Calculated properties

According to DFT (r2SCAN), monoclinic Cu₂CdIn₂Se₅ (space group Cm, No. 8) has a formation energy per atom of -0.6 eV per atom.
At the r2SCAN+rVV10 level, ZnAl₂O₄(100) covered by V(100), fit 2 shows a shortest interatomic distance across the interface of 1.89 Å and a dipole-induced potential shift at the interface of 0.000104 eV.
According to r2SCAN+rVV10, RuGa₂(001) covered by Ir₂P(111) (remark: this method failed a lab check: work of separation) has a work of interfacial separation of 3.68 J m⁻².
At the r2SCAN+rVV10 level, LiC(101) covered by Li₂S(110) shows a work of interfacial separation of 0.400 J m⁻², a shortest interatomic distance across the interface of 2.35 Å and a dipole-induced potential shift at the interface of 1.04 eV.
According to r2SCAN+rVV10, AlNbO₄(20-1) covered by SrO(100), fit 2 has a work of interfacial separation of 1.31 J m⁻², a shortest interatomic distance across the interface of 1.96 Å and a dipole-induced potential shift at the interface of -1.35 eV.
According to r2SCAN+rVV10, Pm-3m Ni3Si(111) on Fm-3m Co(111) has a work of interfacial separation of 4.83 J m⁻², a shortest interatomic distance across the interface of 2.47 Å and an interfacial contact potential of -0.0775 eV.
According to r2SCAN+rVV10 with HSE06 band edges, LiCl(100)/Si(100) has a valence band step from the substrate to the film of -3.64 eV and a conduction band step from the substrate to the film of 3.14 eV.
According to r2SCAN+rVV10, TaON(11-1) covered by ScPdSb(100) has a work of interfacial separation of 1.35 J m⁻², a shortest interatomic distance across the interface of 2.06 Å and a dipole-induced potential shift at the interface of -0.341 eV.